{"compound": "orthorhombic Ga₂Ni₅Mn", "space_group": "Fmmm", "method": "r2SCAN", "density of states N(E) averaged over approximately E_F ± 0.4 eV [states/eV per atom]": 0.657, "spin polarization near the Fermi level [%]": -29.44, "largest local spin magnetic moment μ_spin [Bohr magnetons]": 3.713}
{"compound": "SrCuGe", "space_group": "P4/nmm", "method": "HSE06", "density of states N(E) averaged over approximately E_F ± 0.4 eV [states/eV per atom]": 0.401}
{"compound": "TiRh3", "space_group": "Pm-3m", "method": "PBEsol", "density of states N(E) averaged over approximately E_F ± 0.4 eV [states/eV per atom]": 0.890}
{"compound": "tetragonal Cu₃AgCo₃", "space_group": "I4mm", "system": "Mn incorporated on the Cu sublattice (next to 4 Co and 8 Cu), site fraction 1/15", "method": "PBEsol", "density of states N(E) averaged over approximately E_F ± 0.4 eV [states/eV per atom]": 0.793, "spin polarization near the Fermi level [%]": -54.30, "total spin moment m_s of the cell [Bohr magnetons]": 27.38, "largest local spin magnetic moment μ_spin [Bohr magnetons]": 3.109}
{"compound": "rhombohedral InCu₂Ba", "space_group": "R3̄m", "method": "PBEsol", "density of states N(E) averaged over approximately E_F ± 0.4 eV [states/eV per atom]": 0.544}
{"compound": "Sc4ZrCu5", "space_group": "P4/mmm", "system": "neutral Zr-on-Sc antisite (site 1 of 2), 40-atom cell", "method": "PBEsol", "density of states N(E) averaged over approximately E_F ± 0.4 eV [states/eV per atom]": 0.889}
{"compound": "tetragonal Sn₂LaMg", "space_group": "I4̄2m", "system": "Cd incorporated on the Mg sublattice, site fraction 1/8", "method": "r2SCAN", "density of states N(E) averaged over approximately E_F ± 0.4 eV [states/eV per atom]": 0.283}
{"compound": "ThCr2Si2-type Ru₂BaAs₂", "method": "r2SCAN", "density of states N(E) averaged over approximately E_F ± 0.4 eV [states/eV per atom]": 0.361}
{"compound": "orthorhombic Sc₂SbS", "space_group": "Pnma", "method": "r2SCAN", "density of states N(E) averaged over approximately E_F ± 0.4 eV [states/eV per atom]": 0.435}
{"compound": "tetragonal ZnPtRhNb", "space_group": "I4̄m2", "system": "neutral H interstitial, 32 atoms per supercell", "method": "HSE06", "density of states N(E) averaged over approximately E_F ± 0.4 eV [states/eV per atom]": 0.379}
{"compound": "tetragonal ordered Ta₀.₅Nb₀.₅Sn₂", "space_group": "I4/mcm", "system": "As incorporated on the Sn sublattice, site fraction 1/16", "method": "PBEsol", "density of states N(E) averaged over approximately E_F ± 0.4 eV [states/eV per atom]": 0.555}
{"compound": "tetragonal Ga₃Ni₂Ru", "space_group": "P4/mmm", "system": "Mn incorporated on the Ni sublattice, site fraction 1/8", "method": "LDA", "density of states N(E) averaged over approximately E_F ± 0.4 eV [states/eV per atom]": 0.467, "spin polarization near the Fermi level [%]": -4.63, "total spin moment m_s of the cell [Bohr magnetons]": 2.271, "largest local spin magnetic moment μ_spin [Bohr magnetons]": 2.361}
{"compound": "tetragonal Al₄AuPt₃Y₂", "space_group": "P4̄m2", "method": "vdW-DF2", "density of states N(E) averaged over approximately E_F ± 0.4 eV [states/eV per atom]": 0.588}
{"compound": "tetragonal BiAlLa₆", "space_group": "P4/mmm", "system": "In incorporated on the Al sublattice, site fraction 1/4", "method": "r2SCAN+SOC", "density of states N(E) averaged over approximately E_F ± 0.4 eV [states/eV per atom]": 1.175}
{"compound": "orthorhombic Al₃CuInMg₂Ge₂", "space_group": "Amm2", "method": "PBEsol+D3(BJ)", "density of states N(E) averaged over approximately E_F ± 0.4 eV [states/eV per atom]": 0.309, "Voigt–Reuss–Hill shear modulus [GPa]": 39.00, "Hill-averaged Young's modulus [GPa]": 100.7, "maximum phonon frequency at Γ (simulation cell) [cm⁻¹]": 319.2, "Mg₃CuAl₃Ge₂–In₃CuAl₃Ge₂ mixing energy (P6̄2m endmembers as reference) [meV/atom]": 13.87, "ν_H": 0.291}
{"compound": "monoclinic Zn₉Cu₂Hf₃", "space_group": "C2/m", "method": "r2SCAN", "density of states N(E) averaged over approximately E_F ± 0.4 eV [states/eV per atom]": 0.422}
{"compound": "rhombohedral IrLiF₆", "space_group": "R3̄", "system": "Ca incorporated on the Li sublattice, site fraction 1/4", "method": "r2SCAN+D3(BJ)", "remark": "doubtful: the run may have ended in a false, metastable or unconverged electronic or spin state", "density of states N(E) averaged over approximately E_F ± 0.4 eV [states/eV per atom]": 0.340, "spin polarization near the Fermi level [%]": -98.10}
{"compound": "L12 FePt3", "space_group": "Pm-3m", "system": "Rh substituting for Fe, 1 in 8", "method": "TM", "remark": "not the ground state", "density of states N(E) averaged over approximately E_F ± 0.4 eV [states/eV per atom]": 1.027, "spin polarization near the Fermi level [%]": -27.50, "total spin moment m_s of the cell [Bohr magnetons]": 30.04, "largest local spin magnetic moment μ_spin [Bohr magnetons]": 3.339}
{"compound": "WC-type ruthenium monoboride", "system": "Mo incorporated on the Ru sublattice, site fraction 1/18", "method": "PBEsol", "density of states N(E) averaged over approximately E_F ± 0.4 eV [states/eV per atom]": 0.334}
{"compound": "orthorhombic TiNi₃Y₂Ge₄", "space_group": "C222", "method": "HISS", "density of states N(E) averaged over approximately E_F ± 0.4 eV [states/eV per atom]": 0.280}
{"compound": "hexagonal Bi₃Ga₃Y₁₀", "space_group": "P6̄2m", "system": "Sc incorporated on the Y sublattice (next to 3 Bi, 2 Ga and 10 Y), site fraction 1/20", "method": "PBEsol", "density of states N(E) averaged over approximately E_F ± 0.4 eV [states/eV per atom]": 0.794}
{"compound": "orthorhombic Sc₅Si₂Sb", "space_group": "Fmmm", "system": "Zr incorporated on the Sc sublattice (4-fold site), site fraction 1/20", "method": "PBEsol", "density of states N(E) averaged over approximately E_F ± 0.4 eV [states/eV per atom]": 1.199}
{"compound": "Zr2PdPt3Si4", "space_group": "C222", "method": "PBEsol", "density of states N(E) averaged over approximately E_F ± 0.4 eV [states/eV per atom]": 0.548, "ZrPt₂Si₂–ZrPd₂Si₂ mixing energy (I4/mmm endmembers as reference) [meV/atom]": -7.444}
{"compound": "trigonal V₂W₂S₅Se₃", "space_group": "P3m1", "system": "neutral missing vanadium atom (next to 6 S), 36 atoms per supercell", "method": "rVV10", "density of states N(E) averaged over approximately E_F ± 0.4 eV [states/eV per atom]": 0.248, "largest local spin magnetic moment μ_spin [Bohr magnetons]": 0.827}
{"compound": "tetragonal GaRhV₂", "space_group": "I4/mmm", "method": "HSE06", "density of states N(E) averaged over approximately E_F ± 0.4 eV [states/eV per atom]": 0.392}
{"compound": "cubic AlIrV₆", "space_group": "Pm3̄", "system": "Ru incorporated on the Ir sublattice, site fraction 1/4", "method": "r2SCAN", "density of states N(E) averaged over approximately E_F ± 0.4 eV [states/eV per atom]": 0.859}
{"compound": "CuIrRu8Ni6", "space_group": "C2/m", "method": "r2SCAN", "density of states N(E) averaged over approximately E_F ± 0.4 eV [states/eV per atom]": 1.262, "CuRu₄Ni₃–IrRu₄Ni₃ mixing energy (P2/m endmembers as reference) [meV/atom]": 3.153}
{"compound": "Y3TiGa12", "space_group": "P4/mmm", "system": "neutral Ga vacancy (site 2 of 5), 32-atom cell", "method": "HSE06", "density of states N(E) averaged over approximately E_F ± 0.4 eV [states/eV per atom]": 0.320}
{"compound": "cubic ordered Ba₀.₅Sr₀.₅Al₂", "space_group": "F4̄3m", "system": "La incorporated on the Sr sublattice, site fraction 1/4", "method": "r2SCAN+SOC", "density of states N(E) averaged over approximately E_F ± 0.4 eV [states/eV per atom]": 0.466}
{"compound": "MoTiSe₄", "system": "As incorporated on the Se sublattice (next to 1 Mo and 2 Ti) in a sheet, As doping level: 4.17%", "method": "HSEsol", "density of states N(E) averaged over approximately E_F ± 0.4 eV [states/eV per atom]": 0.186}
{"compound": "Ba3Ga4Si2", "space_group": "C2/m", "system": "neutral Ga vacancy (next to 1 Ga and 2 Si), 27-atom cell", "method": "BEEF-vdW", "density of states N(E) averaged over approximately E_F ± 0.4 eV [states/eV per atom]": 0.521}
{"compound": "tetragonal Ag₄NbHf₃Ge₈", "space_group": "I4mm", "method": "HSE06", "density of states N(E) averaged over approximately E_F ± 0.4 eV [states/eV per atom]": 0.250}